First-principles data

formula; functional; shortest interfacial contact distance [Å]; potential step due to the interface dipole [eV]
P6_3/mmc Ti2AlC(0001) on top of P2/c ScTaO4(110); r²SCAN+rVV10; 1.99; 1.52
P6/mmm NbB2(10-11) on top of P-4m2 HgCdTe2(100) [zincblende (110)]; r²SCAN+rVV10; 2.26; 0.0236